r2SCAN meta-GGA predicts that hexagonal GaGeYb in No. 194 has a L* of 76, a color coordinate a* of 2, a colour coordinate b* of -1 and a CIELAB chroma C* of 2.